With PET-OMat-S (machine-learned potential), we obtain for Ga2AgAsSe2 (I-4m2, no. 119) a shear modulus (Hill average) of 22.80 GPa, a Young's modulus (Hill average) of 59.71 GPa, an elastic constant C11 of 88.94 GPa, an elastic constant C12 of 23.81 GPa, an elastic constant C13 of 41.82 GPa and an elastic constant C33 of 77.49 GPa.
With r²SCAN, we obtain for Zr2SiGeO8 (I-4m2, no. 119) a shear modulus (Hill average) of 98.00 GPa, a Young's modulus (Hill average) of 255.9 GPa, a highest zone-centre vibration of the computed cell of 976.1 cm⁻¹, an energy of mixing from ZrSiO4 and ZrGeO4 in the I41/amd structure of 6.471 meV/atom, a Poisson's ratio (Hill average) of 0.305 and a longitudinal speed of sound in a polycrystal of 8.369 km/s.
Calculations on Zn2CuHf (F-43m, no. 216) with PET-OMat-S (machine-learned potential) yield a shear modulus (Hill average) of 37.25 GPa, a Young's modulus (Hill average) of 100.7 GPa, an elastic constant C11 of 141.5 GPa, an elastic constant C12 of 98.89 GPa, an elastic constant C44 of 54.16 GPa and a Poisson's ratio (Hill average) of 0.352.
With PET-MAD-S 1.6 (machine-learned potential), we obtain for dimolybdenum boride (Mo2B) (P-31m, no. 162) a shear modulus (Hill average) of 140.1 GPa, a Young's modulus (Hill average) of 354.2 GPa, an elastic constant C11 of 385.0 GPa, an elastic constant C12 of 147.8 GPa, an elastic constant C13 of 188.1 GPa and an elastic constant C33 of 457.2 GPa.